Q: What does r2SCAN with HSE06 band edges give for Ga on Al's site in wurtzite AlN in P63mc (in the growth that favours it most)?
A: The defect formation enthalpy with the Fermi energy at midgap is 0.10 eV.

Task: estimate the r2SCAN with HSE06 band edges result for the point defect Pm$_{\mathrm{Hg}}$ in monoclinic Cu$_{2}$HgSiTeS$_{3}$ in Cm (in the growth that favours it most).
Answer: defect formation enthalpy with the Fermi energy at midgap 0.46 eV

Task: estimate the r2SCAN with HSE06 band edges result for the point defect N$_{\mathrm{O}}$ in tetragonal SrCu$_{2}$O$_{2}$ in I4$_{1}$/amd (in the growth that favours it most) (remark: further charges may be stable).
Answer: defect formation enthalpy with the Fermi energy at midgap 3.08 eV

Q: What does r2SCAN+rVV10 with HSE06 band edges give for the point defect Se$_{\mathrm{I}}$ in trigonal BiI$_{3}$ in P$\bar{3}$1m (in equilibrium with the phases into which the crystal would decompose)?
A: The defect formation enthalpy with the Fermi energy at midgap is 0.82 eV.